Within r2SCAN with spin–orbit coupling, hole-type charge carriers in ordered ZnTe<sub>0.25</sub>Se<sub>0.5</sub>S<sub>0.25</sub> (I-42m, No. 121) is found to have a Seebeck coefficient at 300 K and a carrier concentration of 1e+18 cm⁻³ of 464 uV/K, a Seebeck coefficient at 300 K and a carrier concentration of 1e+19 cm⁻³ of 279 uV/K, a Seebeck coefficient at 300 K and a carrier concentration of 1e+20 cm⁻³ of 136 uV/K and a Seebeck coefficient at 300 K and a carrier concentration of 1e+21 cm⁻³ of 46 uV/K.